DFT results

LAK on r2SCAN geometries run on amorphous Ga-Zn oxide (Ga:Zn = 5:1), O atom (bonded to 3 Ga; 2.84 Å from the defect) at an O vacancy with one H 2.0 Å away (charge -1; as H on metal; the missing O was bonded to 3 Ga; the metals nearest to the vacant site are Ga at 1.2 Å, Ga at 1.5 Å, Ga at 2.9 Å, Ga at 3.3 Å and Ga at 3.5 Å) (remark: such values missed their lab check; a learned potential made the glass; metals trap two of the electrons; includes a lasting rearrangement of the glass) finished: oxygen-17 quadrupolar coupling C_Q = 5.43 MHz
LAK on r2SCAN geometries run on amorphous GaZnO_x (Ga/Zn = 1/5), O atom (bonded to 4 Zn; 3.77 Å from the defect) at interstitial H (charge -1; as a hydroxyl; nearest metals Zn at 2.4 Å, Ga at 2.4 Å, Zn at 2.5 Å, Zn at 2.7 Å and Zn at 2.7 Å) (remark: such values missed their lab check; a learned potential made the glass; metals trap two of the electrons, and in HSE06 such forms are almost never as stable as charge +1; includes a lasting rearrangement of the glass) finished: oxygen-17 quadrupolar coupling C_Q = 2.14 MHz
DFT (r2SCAN) run on amorphous In-Ga-Zn oxide (In:Ga:Zn = 3:2:1), O atom (bonded to 3 In and 1 Ga at 2.11 to 2.23 Å), defect-free, quenched sample 7 (remark: such values missed their lab check; a learned potential made the glass) finished: oxygen-17 quadrupolar coupling C_Q = -3.01 MHz, quadrupolar asymmetry parameter ηQ = 0.77
DFT (r2SCAN) run on a-In2O3, O atom (bonded to 5 In; 2.93 Å from the defect) at an O vacancy with one H 2.1 Å away (charge -1; as H on metal; the missing O was bonded to 3 In; the metals nearest to the vacant site are In at 1.6 Å, In at 1.8 Å, In at 2.1 Å, In at 3.6 Å and In at 3.8 Å) (remark: such values missed their lab check; a learned potential made the glass; it may ionize in a larger cell; metals trap two of the electrons, and in HSE06 such forms are almost never as stable as charge +1) finished: oxygen-17 quadrupolar coupling C_Q = 1.45 MHz, quadrupolar asymmetry parameter ηQ = 0.49
DFT (r2SCAN) run on amorphous phase of In-Ga-Zn-O with 2:3:1 cation stoichiometry, O atom (bonded to 3 In and 1 Ga at 1.98 to 2.28 Å), defect-free, quenched sample 8 (remark: such values missed their lab check; a learned potential made the glass) finished: oxygen-17 quadrupolar coupling C_Q = -2.58 MHz, quadrupolar asymmetry parameter ηQ = 0.78
LAK on r2SCAN geometries run on amorphous InGaO_x (In/Ga = 3/1), O atom (bonded to 3 In and 1 Ga; 3.69 Å from the defect) at interstitial H (charge +1; as a hydroxyl; nearest metals Ga at 2.4 Å, In at 2.6 Å, In at 2.7 Å, In at 3.4 Å and In at 3.6 Å) (remark: such values missed their lab check; a learned potential made the glass) finished: oxygen-17 quadrupolar coupling C_Q = -2.34 MHz
LAK on r2SCAN geometries run on amorphous GaZnO_x (Ga/Zn = 2/1), O atom (bonded to 2 Ga and 1 Zn; 2.72 Å from the defect) at an O vacancy holding two H (charge +2; as one H on metal and a hydroxyl; the missing O was bonded to 2 Ga and 1 Zn; nearest metals Ga at 1.8 Å, Ga at 1.9 Å, Zn at 3.2 Å, Ga at 3.4 Å and Ga at 3.5 Å) (remark: such values missed their lab check; a learned potential made the glass) finished: oxygen-17 quadrupolar coupling C_Q = 4.48 MHz
HSE06 on r2SCAN geometries run on amorphous GaZnO_x (Ga/Zn = 1/1), O atom (bonded to 2 Ga and 1 Zn; to 2 Ga and 2 Zn without the defect; 3.48 Å from the defect) at an O vacancy holding one H (charge -1; as H on metal; the missing O was bonded to 2 Ga and 1 Zn; nearest metals Ga at 1.8 Å, Ga at 1.8 Å, Zn at 2.4 Å, Zn at 3.0 Å and Zn at 3.3 Å) (remark: such values missed their lab check; a learned potential made the glass; metals trap two of the electrons) finished: oxygen-17 quadrupolar coupling C_Q = 5.34 MHz
DFT (r2SCAN) run on amorphous In-Zn oxide (In:Zn = 2:1), O atom (bonded to 2 In and 1 Zn; 2.83 Å from the defect) at interstitial H (charge -1; as a hydroxyl; nearest metals In at 2.6 Å, In at 2.8 Å, In at 2.8 Å, In at 2.8 Å and In at 3.2 Å) (remark: such values missed their lab check; a learned potential made the glass; it may ionize in a larger cell; metals trap two of the electrons, and in HSE06 such forms are almost never as stable as charge +1; includes a lasting rearrangement of the glass) finished: oxygen-17 quadrupolar coupling C_Q = 4.84 MHz, quadrupolar asymmetry parameter ηQ = 0.55
DFT (r2SCAN) run on amorphous phase of In-Ga-Zn-O with 10:1:1 cation stoichiometry, O atom (bonded to 3 In at 2.07 to 2.12 Å) (the higher in coupling of 2 such), defect-free, quenched sample 6 (remark: such values missed their lab check; a learned potential made the glass) finished: oxygen-17 quadrupolar coupling C_Q = 2.45 MHz, quadrupolar asymmetry parameter ηQ = 0.41
DFT (r2SCAN) run on amorphous phase of In-Ga-Zn-O with 2:1:3 cation stoichiometry, O atom (bonded to 1 In and 2 Zn; 2.63 Å from the defect) at interstitial H (charge +1; as a hydroxyl; nearest metals Ga at 2.2 Å, Zn at 2.4 Å, Zn at 2.6 Å, Ga at 2.9 Å and In at 2.9 Å) (remark: such values missed their lab check; a learned potential made the glass) finished: oxygen-17 quadrupolar coupling C_Q = 4.79 MHz, quadrupolar asymmetry parameter ηQ = 0.67
HSE06 on r2SCAN geometries run on a-Ga2O3, O atom (bonded to 3 Ga; 3.89 Å from the defect) at interstitial H (charge -1; as a hydroxyl; nearest metals Ga at 2.3 Å, Ga at 2.3 Å, Ga at 2.4 Å, Ga at 2.5 Å and Ga at 2.9 Å) (remark: such values missed their lab check; a learned potential made the glass; metals trap two of the electrons; includes a lasting rearrangement of the glass) finished: oxygen-17 quadrupolar coupling C_Q = 5.45 MHz
HSE06 on r2SCAN geometries run on amorphous In-Ga oxide (In:Ga = 1:2), O atom (bonded to 1 In and 2 Ga; 3.69 Å from the defect) at interstitial H (charge -1; as a hydroxyl; nearest metals Ga at 2.5 Å, In at 2.7 Å, Ga at 2.8 Å, Ga at 3.0 Å and In at 3.1 Å) (remark: such values missed their lab check; a learned potential made the glass; metals trap two of the electrons, and in HSE06 such forms are almost never as stable as charge +1) finished: oxygen-17 quadrupolar coupling C_Q = 5.59 MHz
HSE06 on r2SCAN geometries run on amorphous phase of In-Ga-Zn-O with 1:4:1 cation stoichiometry, O atom (bonded to 2 In and 1 Ga; to 1 In and 2 Ga without the defect; 1.51 Å from the defect) at an O vacancy (charge +2; the missing O was bonded to 1 In and 2 Ga; nearest metals Ga at 2.1 Å, In at 2.1 Å, Ga at 2.6 Å, Ga at 3.0 Å and In at 3.5 Å) (remark: such values missed their lab check; a learned potential made the glass) finished: oxygen-17 quadrupolar coupling C_Q = 5.16 MHz
LAK on r2SCAN geometries run on amorphous In-Zn oxide (In:Zn = 5:1), O atom (bonded to 4 In; 3.59 Å from the defect) at an O vacancy holding two H (charge +2; as one H on metal and a hydroxyl; the missing O was bonded to 3 In; nearest metals In at 1.9 Å, In at 2.2 Å, In at 2.7 Å, In at 3.1 Å and In at 3.3 Å) (remark: such values missed their lab check; a learned potential made the glass) finished: oxygen-17 quadrupolar coupling C_Q = 3.19 MHz
LAK on r2SCAN geometries run on amorphous phase of In-Ga-Zn-O with 1:3:2 cation stoichiometry, O atom (bonded to 2 In, 1 Ga and 1 Zn; to 1 In, 1 Ga and 2 Zn without the defect; 3.95 Å from the defect) at interstitial H (charge +1; as a hydroxyl; nearest metals Zn at 2.3 Å, In at 2.6 Å, Ga at 2.8 Å, Zn at 2.9 Å and Ga at 2.9 Å) (remark: such values missed their lab check; a learned potential made the glass; includes a lasting rearrangement of the glass) finished: oxygen-17 quadrupolar coupling C_Q = 2.95 MHz
DFT (r2SCAN) run on a-InGaZnO4 (cooling rate 3 K/ps), O atom (bonded to 3 In and 1 Zn; 3.89 Å from the defect) at an O vacancy with one H 2.2 Å away (charge -1; as H on metal; the missing O was bonded to 2 Ga and 1 Zn; the metals nearest to the vacant site are Ga at 1.6 Å, Ga at 1.6 Å, Zn at 2.1 Å, Ga at 3.2 Å and Zn at 3.4 Å) (remark: such values missed their lab check; a learned potential made the glass; metals trap two of the electrons, and in HSE06 such forms are almost never as stable as charge +1) finished: oxygen-17 quadrupolar coupling C_Q = 2.40 MHz, quadrupolar asymmetry parameter ηQ = 0.89
HSE06 on r2SCAN geometries run on amorphous In-Ga oxide (In:Ga = 1:1), O atom (bonded to 2 In and 1 Ga; to 2 In and 2 Ga without the defect; 2.75 Å from the defect) at an O vacancy holding one H (charge +1; as H on metal; the missing O was bonded to 3 In and 1 Ga; nearest metals In at 2.0 Å, In at 2.1 Å, Ga at 2.4 Å, In at 2.6 Å and In at 3.8 Å) (remark: such values missed their lab check; a learned potential made the glass) finished: oxygen-17 quadrupolar coupling C_Q = 5.84 MHz
DFT (r2SCAN) run on amorphous In-Ga oxide (In:Ga = 1:5), O atom (bonded to 3 Ga at 1.84 to 1.88 Å), defect-free, quenched sample 5 (remark: such values missed their lab check; a learned potential made the glass) finished: oxygen-17 quadrupolar coupling C_Q = 4.70 MHz, quadrupolar asymmetry parameter ηQ = 0.38
LAK on r2SCAN geometries run on amorphous In-Ga-Zn oxide (In:Ga:Zn = 1:1:2), O atom (bonded to 2 In and 1 Zn; 3.92 Å from the defect) at interstitial H (charge -1; as a hydroxyl; nearest metals Zn at 2.5 Å, Zn at 2.5 Å, Zn at 2.7 Å, Ga at 2.8 Å and In at 3.1 Å) (remark: such values missed their lab check; a learned potential made the glass; it may ionize in a larger cell; metals trap two of the electrons, and in HSE06 such forms are almost never as stable as charge +1; includes a lasting rearrangement of the glass) finished: oxygen-17 quadrupolar coupling C_Q = 3.46 MHz
HSE06 on r2SCAN geometries run on amorphous Ga-Zn oxide (Ga:Zn = 1:2), O atom (bonded to 4 Zn; 3.65 Å from the defect) at an O vacancy (charge +2; the missing O was bonded to 4 Zn; nearest metals Zn at 1.9 Å, Zn at 2.1 Å, Zn at 2.4 Å, Zn at 3.0 Å and Zn at 3.3 Å) (remark: such values missed their lab check; a learned potential made the glass) finished: oxygen-17 quadrupolar coupling C_Q = 1.92 MHz
DFT (r2SCAN) run on amorphous InGaO_x (In/Ga = 2/1), O atom (bonded to 2 In and 2 Ga; 2.94 Å from the defect) at an O vacancy holding one H (charge +1; as H on metal; the missing O was bonded to 2 In and 2 Ga; nearest metals Ga at 1.8 Å, In at 2.2 Å, Ga at 2.3 Å, In at 2.4 Å and Ga at 3.4 Å) (remark: such values missed their lab check; a learned potential made the glass; the structure isn't a minimum in HSE06; the sign means little, as η is near 1) finished: oxygen-17 quadrupolar coupling C_Q = 2.45 MHz, quadrupolar asymmetry parameter ηQ = 0.92
HSE06 on r2SCAN geometries run on amorphous In-Zn oxide (In:Zn = 1:2), O atom (bonded to 1 In and 3 Zn at 1.91 to 2.15 Å), defect-free, quenched sample 7 (remark: such values missed their lab check; a learned potential made the glass; the sign means little, as η is near 1) finished: oxygen-17 quadrupolar coupling C_Q = -1.52 MHz